Simulation summary

crystal  system  theory  Ga–NH3 Wiberg bond index  Ga–OH2 Wiberg bond index
Ga(NH₃)₅(H₂O)³⁺ (aq)  six-coordinate octahedral, total spin 0  ωB97M-V/SMD//B3LYP-D4 with no outer waters  0.45  0.32